DFT results

Formula & Symmetry & System & Theory & Remark & Result \\
\hline
Mg3AsCl3 & Pm & - & GAM & - & direction-averaged hole mass mh (harmonic mean) 0.541 m0 \\
C7H8S & P2_1 & +1.2% (010) biaxial strain & r²SCAN+D4 & - & calculated band gap 3.8 eV \\
carbon ditelluride (CTe2) & Pbcn & - & MACE-MPA-0+D3(BJ) (machine-learned potential) & doubtful: it relaxed to a cell whose proportions differ from the given one's by over 8% & volume per atom 33 A^3/atom \\
Hf2NiAl3 & R-3m & - & DFT-PBEsol & - & D(E) averaged from about 0.2 eV below to about 0.2 eV above EF 0.873 states/eV per atom; isotropic shear modulus μ (Hill approximation) 92.12 GPa; Young's modulus E in the Hill approximation 226.5 GPa; second-order elastic constant C11 262.2 GPa; second-order elastic constant C12 68.65 GPa; second-order elastic constant C13 80.77 GPa \\
La4In3 & R-3 & - & DFT (r2SCAN) & - & lowest zone-center optical phonon frequency (negative if imaginary) -67.14 cm-1 \\
rutile vanadium dioxide & P4_2/mnm & - & PET-OMat-S (machine-learned potential) & doubtful: it relaxed to a cell whose proportions differ from the given one's by over 8% & highest zone-center phonon frequency of the computed cell 785.3 cm-1 \\
K2Hf2O5 & C2/m & - & DFT (r2SCAN) & - & average electron effective mass 0.51 m0 \\
Ti5N4 & R-3m & - & PET-MAD-S 1.6 (machine-learned potential) & - & second-order elastic constant C11 383.4 GPa; second-order elastic constant C12 141.6 GPa; second-order elastic constant C13 129.5 GPa; second-order elastic constant C33 394.6 GPa; second-order elastic constant C44 4.46 GPa \\
Ag2Cu7Sn3 & P3m1 & - & DFT (LDA) & doubtful: it includes the strain energy of another functional's geometry & heat of formation 0.1 eV atom⁻¹ \\
Rb2MnFeC6N6 & Fm-3m & -0.5% uniaxial strain along [111] & DFT-PBEsol & - & cell parameter a 9.892 Å; volumetric mass density 3.005 g/cc; mean NN distance 1.559 Å; minimum distance from Mn to its nearest neighbors 1.906 Å; longest Mn–neighbour distance in the first coordination sphere 1.906 Å; mean transverse normal strain 0.238 % \\
yttrium orthoaluminate (YAlO3) & Pnma & (100) biaxial strain, ε∥ = +3%, ε⊥ = 0 & DFT-PBEsol & - & calculated band gap 5.4 eV \\
Al2NP & R3m & +1.6% (10-10) biaxial strain & r²SCAN+D3(BJ) & - & unit-cell parameter c 17.58 Å; volumetric mass density 2.717 g/cc; mean NN distance 2.026 Å; minimum distance from N to its nearest neighbors 1.908 Å; longest N–neighbour distance in the first coordination sphere 2.080 Å; (10-10) out-of-plane strain -1.041 % \\
Ba3Sc2ZrO9 & P-3m1 & - & MACE-MPA-0 (machine-learned potential) & - & heat of formation -3.1 eV atom⁻¹ \\
CaCd2AsSb & P3m1 & - & DFT-PBEsol & - & second-order elastic constant C44 21.23 GPa; VRH Poisson's ratio 0.285; longitudinal wave velocity of the polycrystalline aggregate 3.725 km s⁻¹; polycrystalline shear wave velocity 2.043 km s⁻¹; Debye characteristic temperature from elastic data 229.7 K \\
YZnPb & P6_3/mmc & - & r²SCAN+rVV10+SOC & - & D(E) averaged from about 0.4 eV below to about 0.4 eV above EF 0.170 states/eV per atom \\
Li5Co2S4Br & Imm2 & - & hybrid DFT (HSE06) & - & calculated smallest direct gap 3.151 eV; largest local magnetic moment (spin contribution) 2.299 μB \\